Calculated properties

Compound & Symmetry & Case & Functional & Remark & Result \\
\hline
Y2Ni2Ga & Immm & -0.75% biaxial strain in the (001) plane & DFT-HSE06 & without LO-TO splitting & highest phonon wavenumber at q = 0 (without LO–TO splitting) 210 cm^-1 \\
monoclinic PdCu$_{2}$Ir$_{2}$ & C2/m & - & DFT (LDA) & - & DOS within ~0.4 eV of E$_{F}$ 0.744 states/eV per atom; enthalpy of mixing ΔH$_{mix}$ from the R-3m end members Ir$_{2}$Pd$_{3}$ and Ir$_{2}$Cu$_{3}$ -39.44 meV atom⁻¹ \\
rhombohedral AgLi$_{4}$Br$_{5}$ & R3m & - & DFT-PBEsol & - & bulk elastic modulus 22 GPa \\
In2GaAlSe4 & C2 & - & PET-MAD-S 1.6 (machine-learned potential) & - & E$_{form}$ -0.63 eV per atom \\